DFT (r2SCAN) run on Cu3Si (Pmma), spin polarization neglected finished: volume per atom = 11.7 Å³/atom
r2SCAN+rVV10 run on ScIn3Se6 (P-4m2) finished: volume per atom = 26.7 Å³/atom
r2SCAN+U run on Gd2Ni2O5 (Pbam) finished: volume per atom = 11.7 Å³/atom
hybrid DFT (HSE06) run on Cu2VO5 (Pnnm) finished: volume per atom = 13.4 Å³/atom
DFT (r2SCAN) run on Zr8CoPd8CuPb8 (P-42m) finished: volume per atom = 20.9 Å³/atom
DFT (r2SCAN) run on Al2B (C2/m) finished: volume per atom = 12.7 Å³/atom
DFT (r2SCAN) run on CaMgPb (Pnma) finished: volume per atom = 27.6 Å³/atom
DFT (r2SCAN) run on Au2GeMoO6 (P-4) finished: volume per atom = 14.0 Å³/atom
r2SCAN+rVV10 run on IrI2Br2 (P-1) finished: volume per atom = 30.1 Å³/atom
DFT (r2SCAN) run on SrBiNbO5 (P21/c) finished: volume per atom = 14.2 Å³/atom
r2SCAN+rVV10 run on Bi3GaTe6 (P21/m) finished: volume per atom = 34.5 Å³/atom
r2SCAN+rVV10 run on Sb2SiS5 (P21/c) finished: volume per atom = 27.0 Å³/atom